{"formula": "substitutional S on the O site near the interface of amorphous HfO2 on monolayer MoS2", "case": "z = 6.0 Å into a-HfO2 (z = 0 at interface 1), bonding neighbors: 3 Hf", "xc": "HSE06+D3(BJ)", "remark": "one site in one model", "net spin moment (charge state 0) [μB]": 0.00, "length of the S atom's shortest bond, to Hf (charge state 0) [Å]": 2.439, "intrinsic atomic orbital (IAO) charge of the S atom (charge state 0) [e]": -0.41}